Computed values

Mg3GeZn2O6 in #1 by GGA-PBEsol → effective mass of electrons 0.43 m0
SnAg3P7 in #11, +3% biaxial strain in the (001) plane by r²SCAN (remark: doubtful) → effective mass of electrons 0.35 m0
ordered AlSe0.5S0.5, 2D slab, -2% biaxial strain in its plane by GGA-PBE (remark: doubtful) → effective mass of electrons 0.52 m0
ordered CsCaCl1.5Br1.5 in #25 by GGA-PBEsol → effective mass of electrons 0.35 m0
ordered Hg0.2Zn0.8S in #160, +3.6% shear strain between [0001] and [11-20] by GGA-PBEsol → effective mass of electrons 0.13 m0
hexagonal diamond Si in #194, +2.4% uniaxial strain along [0001], other dimensions held by rSCAN → effective mass of electrons 0.27 m0; vs measured: unstrained Si (phase not stated): electron mass = 0.19 m_e (light electrons (smaller of two masses))
ordered In0.2Ga0.4Al0.4As in #8, +2% uniaxial strain along [010] by GGA-PBE → effective mass of electrons 0.04 m0
ordered W0.5Mo0.5O3 in #38, at 4.5 GPa by GGA-PBEsol (remark: doubtful) → effective mass of electrons 0.42 m0